Computed values

With r2SCANh, we obtain for Mg3NiO4 (magnesium nickel oxide) (space group Pm-3m) a calculated E_g (direct) of 4.71 eV, a density ρ of 4.45 g/cm3 and an energy relative to the most stable decomposition products of -7 meV per atom.